formula	symmetry	method	remark	formation energy [eV per atom]
IrAu3	I4/mmm	LDA	doubtful: it includes the strain energy of another functional's geometry	0.40